Calculated properties

Pd₄PtTa₂ (C2/m) was studied in TM (remark: doubtful: it includes the strain energy of another functional's geometry), where its formation energy from the elements equals -0.49 eV per atom. Within PBEsol, Sn₃Ge₃S₄Te₂ (Cm) is found to have a formation energy from the elements of -0.29 eV per atom. Within MACE-MPA-0 (machine-learned potential), Sn₄Pt (Ccce) is found to have a formation energy from the elements of -0.29 eV per atom. Within BEEF-vdW, Al₃PdRh₂Hf₃ (P6̄2m) (remark: doubtful: it includes the strain energy of another functional's geometry) is found to have a formation energy from the elements of -0.79 eV per atom. Within r2SCAN+D3(BJ), Sn₂TiS₂TeSe₃ (Cm) is found to have a formation energy from the elements of -0.66 eV per atom. Sn₃GaPt₂Ca₂ (Cm) was studied in r2SCAN, where its formation energy from the elements equals -0.79 eV per atom. Co₃Ir₅Ru₄ (P3m1) was studied in PBEsol, where its formation energy from the elements equals 0.07 eV per atom. Experiment gives TiAl3 (I4/mmm) a formation enthalpy of -34 kcal/mol. Within r2SCAN, L12 titanium trialuminide is found to have a formation energy from the elements of -0.42 eV per atom. Experimentally, Bi2TeSe2 (R-3m) has a formation enthalpy of -128 kJ/mol. Within optB86b-vdW, Bi2TeSe2 (Cm) is found to have a formation energy from the elements of -0.33 eV per atom. WUC₂ (Pnma) was studied in SCAN+rVV10 (remark: doubtful: it includes the strain energy of another functional's geometry), where its formation energy from the elements equals -0.26 eV per atom. AgCu₂Pd₆V₃ (Cmmm) was studied in r2SCAN, where its formation energy from the elements equals -0.17 eV per atom. Within r2SCAN, V₂HfP (Cmcm) is found to have a formation energy from the elements of -0.87 eV per atom. Within PET-OMAD-S (machine-learned potential), Ga₅P₂As₂Sb (Cm) is found to have a formation energy from the elements of -0.29 eV per atom. Within LDA, Al₄GaAs₂Sb₃ (Cm) (remark: doubtful: it includes the strain energy of another functional's geometry) is found to have a formation energy from the elements of -0.23 eV per atom. Ta6Nb6Pd3Pt (R3) was studied in mBEEF (remark: doubtful: it includes the strain energy of another functional's geometry), where its formation energy from the elements equals -0.27 eV per atom. Nb5Ru6Pd (Immm) was studied in r2SCAN+SOC (remark: doubtful: it includes the strain energy of another functional's geometry), where its formation energy from the elements equals -0.28 eV per atom. LaLiNaKI₆ (R3) was studied in LDA, where its formation energy from the elements equals -1.70 eV per atom. Ga₅PAs₄ (I4̄m2) was studied in r2SCAN+D3(BJ), where its formation energy from the elements equals -0.46 eV per atom. Pb₃S₂Se (P2₁/m) was studied in PBEsol, where its formation energy from the elements equals -0.54 eV per atom. Within HSE06, BaCaAu2 (P4/mmm) (remark: doubtful: it includes the strain energy of another functional's geometry) is found to have a formation energy from the elements of -0.68 eV per atom. Within vdW-DF, CoCrS2Br2 (P21/m) (remark: doubtful: it includes the strain energy of another functional's geometry) is found to have a formation energy from the elements of -0.78 eV per atom. Within MACE-MPA-0 (machine-learned potential), In₂AuPd (P3̄m1) is found to have a formation energy from the elements of -0.36 eV per atom. Within SevenNet-0 (machine-learned potential), weberite-type Na₂Te₂O₇ is found to have a formation energy from the elements of -1.29 eV per atom. InIr₄Ca₂Ge₃ (P4̄m2) was studied in LDA (remark: doubtful: it includes the strain energy of another functional's geometry), where its formation energy from the elements equals -0.53 eV per atom.